{"compound": "Al(N(CH3)2)2(CH3) adsorbed on Al-terminated D023-ZrAl3(110)", "method": "rev-vdW-DF2", "ΔZPE of adsorption [eV]": 0.06, "Bader charge on the adsorbate (net) [e]": -0.90, "work function change upon adsorption at one adsorbate per 1.47 nm² [eV]": -0.57, "highest-frequency harmonic mode of the adsorbate [cm⁻¹]": 3009}
{"compound": "amorphous ternary oxide containing indium and zinc in a mole ratio of 1 to 1", "system": "O atom (neighbours Zn at 1.95 Å (which has 4 O), Zn at 1.96 Å (4 O), In at 2.10 Å (3 O), In at 2.51 Å (5 O); 2.86 Å from the defect) at an O vacancy (charge 0; the missing O was bonded to 1 In and 2 Zn; nearest metals In at 1.2 Å, Zn at 1.8 Å, Zn at 1.8 Å, In at 3.4 Å and Zn at 3.5 Å)", "method": "r2SCAN with half a core hole", "remark": "such values missed their lab check; a learned potential made the glass", "ΔE_onset (O K-edge XAS, relative to the same atom without the defect) [eV]": 0.33, "ΔE_centroid (O K-edge XAS, relative to the same atom without the defect) [eV]": -0.23}
{"compound": "amorphous ternary oxide containing indium and zinc in a mole ratio of 2 to 1", "system": "In atom (bonded to 6 O; 3.46 Å from the defect) at an O vacancy holding one H (charge +1; as H on metal; the missing O was bonded to 3 In and 1 Zn; nearest metals Zn at 2.0 Å, In at 2.1 Å, In at 2.2 Å, In at 2.8 Å and In at 3.5 Å)", "method": "HSE06 on r2SCAN geometries", "remark": "such values missed their lab check, which had only other elements; a learned potential made the glass", "nuclear quadrupole interaction constant C_Q(¹¹⁵In) [MHz]": 94}
{"compound": "breakdown of Ir(CH2CHCH2)(CO)3* into Ir(CO)3* and CH2CHCH2* on an Ir(211) surface carrying a preadsorbed O layer of 7.7 atoms per nm²", "system": "surface cell area 1.82 nm²", "method": "harmonic transition-state theory on RPBE//rev-vdW-DF2", "remark": "the barrier may be too high, as the path starts above the reactants' lowest state; a lower path may have been missed; may be too fast, as any rise to the separated fragments isn't counted", "common logarithm of the reaction probability per surface collision from the gas phase at 300 °C, layer blocking not included": -25.0}
{"compound": "an O vacancy with added Cl near the interface of HfO2/SiO2 on Si(001)", "system": "0.1 Å into the amorphous SiO2 from interface 1, the upper (001) face of Si against SiO2", "method": "r2SCAN", "remark": "one site in one model; the passivant doesn't stay bonded at the defect; its depth differs with its charge; not checked against measurements", "passivation energy E_pass vs. molecular Cl2 (EF = Ev + Eg/2 of Si, exothermic if negative) [eV]": -2.92, "passivation energy with HCl, releasing 1/2 H2 (negative if exothermic, Fermi level at Si midgap) [eV]": -1.95}
{"compound": "tetragonal GeO2", "system": "Ta_Ge, spin state with total moment 0 μB for defect charge +1 and 1 μB for defect charge 0", "method": "DD-r2SCAN", "mass-weighted lattice relaxation ΔQ between the +1 and 0 charge states [amu^½ Å]": 1.07, "largest atomic displacement between the +1 and 0 charge states [angstrom]": 0.07}
{"compound": "gas-phase protolysis Ru(C2H5)Cp(CO)2 + CH3SH → Ru(CH3S)Cp(CO)2 + C2H6", "method": "r2SCAN-D4//ωB97X-D3(BJ)", "remark": "the same calculation in ωB97M-V missed its lab check on activation energies", "Δ‡H at 298 K (singlet PES, referenced to separated reactants) [kJ/mol]": 176.7}
{"compound": "reaction HI* → H* + I* on Al-terminated γ-TiAl(110) precovered with 7.3 I per nm²", "system": "surface cell area 1.37 nm²", "method": "harmonic transition-state theory on RPBE//rev-vdW-DF2", "remark": "the layer has a lower arrangement that the search missed; the surface itself rearranges; counts from the reactant's rearranged layer; the search may have missed a lower arrangement of the layer; may include a further rebuilding of the surface", "common logarithm of the reaction probability per surface collision from the gas phase at 300 °C, layer blocking not included": -10.3}